| compound | system | theory | remark | result |
|---|---|---|---|---|
| reaction HBr* → Br* + H* on Si-terminated NbSi₂(101̄2) precovered with 6.5 Br per nm² | periodic surface cell of 1.53 square nanometres | r²SCAN+rVV10//rev-vdW-DF2 | not checked against measurements; the surface itself rearranges | reaction energy (each species adsorbed separately) -0.74 eV |
| a-Si₃N₄ with 4.3 NH₂/nm² and 4.3 NH/nm² | etch step (*N)Si(OH)3 + H2O(g) → *NH + Si(OH)4(g) (H2O breaking the last Si-N back bond; once the site has reacted with 2 H2O), at the Si atom initially coordinated to three O at 1.63, 1.64 and 1.64 Å and one N at 1.71 Å, breaking the 1.71 Å bond, 1.16 nm² supercell | r²SCAN+rVV10 | not checked against measurements; its edge-sharing tetrahedra may be unusually reactive; one patch of a glass that a learned potential made; one site of one small amorphous model; the surface is metastable, as it has a lower form | reaction energy (from the separated reactants to the separated products) 0.54 eV; reaction energy (from the separated reactants to the adsorbed products, before desorption) -0.18 eV; desorption energy of the gaseous product 0.72 eV |
| OH-terminated anatase TiO₂(001) with 4.7 terminal OH groups per nm² | reaction O-H* + Ti(NEt2)4 → O-Ti(NEt2)3* + HNEt2 (first ligand exchange), 1.28 nm² simulation cell | rev-vdW-DF2//r²SCAN+rVV10 | not checked against measurements | reaction energy (from the separated reactants to the separated products) -1.35 eV; reaction energy (from the separated reactants to the separated products, at the best site found) -1.74 eV; reaction energy (from the separated reactants to the adsorbed products, before desorption) -1.51 eV; desorption energy of the gaseous product 0.16 eV |
| H-covered Si(001)-2×1 with rebonded SB steps | reaction SiH3(g) + H* → SiH4(g) (abstraction by a radical) at a surface Si atom that is rebonded to a step, 4.73 nm² simulation cell | HSE06-D3(BJ)//r²SCAN+rVV10 with a ωB97M-V cluster correction | not checked against measurements | reaction energy (from the separated reactants to the separated products) -0.54 eV; reaction energy (from the separated reactants to the adsorbed products, before desorption) -0.85 eV; desorption energy of the gaseous product 0.31 eV |
| CHNH₂_ads → NH₂_ads + CH_ads on ScSi(010) (Sc/Si-term., c < a < b) | - | RPBE//rev-vdW-DF2 | not checked against measurements | reaction energy (each species adsorbed separately) -1.48 eV |
| reaction Ir(EtCp)(cod)* + O* → Ir(EtCp)* + cyclo[CH(O)CH2CH2CHCHCH2CH2CH]* on Ir(211) | cod: 1,5-cyclooctadiene | optB88-vdW//rev-vdW-DF2 | this method puts whole depositions too far uphill; an adsorbate's ring lies on the surface, and has nearly left its metal | reaction energy (each species adsorbed separately) -0.72 eV |
| GeSe₂ in non-crystalline form | reaction Ge-Se + HF → Ge-F + H-Se of one molecule with one Ge-Se bond, for one 2.44 Å Ge–Se bond chosen for its low-energy transition state, attacked Ge coordinated by 2 Se, leaving Se by 2 Ge, Ge–Se–Ge angle 94° | rev-vdW-DF2 on r²SCAN+rVV10 geometries | the same calculation in r2SCAN+rVV10 missed its lab check on reaction energies; a learned potential made the glass; the attacked bond doesn't fully break | reaction energy (from the free gas and the empty glass, negative if favourable) 0.17 eV |
| elementary step CH₂C(CH₂)NH* → CH₂C(CH₂)N* + H* at the Hf/N-terminated (100) surface of HfN | - | RPBE//rev-vdW-DF2 | not checked against measurements | reaction energy (each species adsorbed separately) 0.17 eV |
| TiN(100) surface without adsorbates | reaction Ta(NMe2)5 → Ta(NMe2)4* + NMe2* (dissociative adsorption), 1.16 nm² simulation cell | RPBE//r²SCAN+rVV10 | not checked against measurements; the path was followed in a higher electronic state | reaction energy (from the separated reactants to the product) 2.70 eV |
| reaction MoCp2* + O* → Mo(cyclo[CCHCHCHCH])(Cp)* + OH* on Mo(111) | - | r²SCAN+rVV10//rev-vdW-DF2 | this method puts whole depositions too far uphill; an adsorbate's ring lies on the surface, and has nearly left its metal | reaction energy (each species adsorbed separately) 0.22 eV |
| SiCl₄* → SiCl₃* + Cl* on Si-terminated tetragonal WSi₂(112) with 14.5 preadsorbed Si atoms/nm² | periodic surface cell of 1.24 square nanometres | RPBE//rev-vdW-DF2 | not checked against measurements; an adsorbed state may be short-lived; the surface itself rearranges; the search may have missed a lower arrangement of the layer | reaction energy (each species adsorbed separately) -1.50 eV |
| CaMgSi₂O₆ in non-crystalline form | reaction Ca-O + NH3 → Ca-NH2 + H-O of one molecule with one Ca-O bond, at a single 2.31 Å bond chosen to give a low transition state and a low product, with the attacked Ca bonded to 6 O and the departing O bonded to 1 Si and 2 Ca at 108° and 132° to the bond | PBE0-D3(BJ) on r²SCAN+rVV10 geometries | the same calculation in r2SCAN+rVV10 missed its lab check on reaction energies; a learned potential made the glass; other bonds change too; the search is unsure in glasses with a metal; the attacked bond doesn't fully break | reaction energy (from the free gas and the empty glass, negative if favourable) 0.37 eV |